Computed values

| compound | system | method | remark | result |
|---|---|---|---|---|
| amorphous HfO<sub>2</sub> film surface with an areal OH density of 6.7/nm² | inhibitor layer of phenylphosphonic acid (bound by PhPO3H2 + OH* → PC6H5O3* + H* + H2O), 1.19 nm² cell | optB88-vdW//r2SCAN+rVV10 | r2SCAN+rVV10 missed its lab check on layers' densities and losses; one patch of a glass that a learned potential made; the first product reacted further | θ<sub>sat</sub>, until sites run out or further molecules gain over 1.0 eV less than the first 3.3 molecules per nm² |
| amorphous Si<sub>3</sub>N<sub>4</sub> film surface with NH<sub>2</sub> and NH site densities of 4.3 and 4.3 nm⁻², respectively | inhibitor layer of iodoethane (bound by EtI + H* → C2H5* + HI), 1.16 nm² cell | HSE06-D3(BJ)//r2SCAN+rVV10 | r2SCAN+rVV10 missed its lab check on layers' densities and losses; one patch of a glass that a learned potential made; the full layer is unfavourable at 200 °C and 100 Pa; the slab has a lower form; this layer may not form | θ<sub>sat</sub>, until sites run out or further molecules gain over 0.5 eV less than the first 5.2 molecules per nm² |
| clean W(110) surface | inhibitor layer of CF3C2H4SH (bound by CF3C2H4SH → C3H4SF3* + ½ H2), 1.48 nm² cell | optB88-vdW//r2SCAN+rVV10 | r2SCAN+rVV10 missed its lab check on layers' densities and losses; its electronic state is in doubt | θ<sub>sat</sub>, until sites run out or further molecules gain over 2.0 eV less than the first 6.1 molecules per nm² |
| amorphous Al<sub>2</sub>O<sub>3</sub> film surface with an areal OH density of 7.2/nm² | inhibitor layer of FC6H4NH2 (bound by FC6H4NH2 + OH* → C6H5NF* + H2O), 1.11 nm² cell | r2SCAN+rVV10 | this method missed its lab check on layers' densities and losses; one patch of a glass that a learned potential made; the full layer is unfavourable at 200 °C and 100 Pa; the slab has a lower form | θ<sub>sat</sub>, until sites run out or further molecules gain over 0.5 eV less than the first 3.6 molecules per nm² |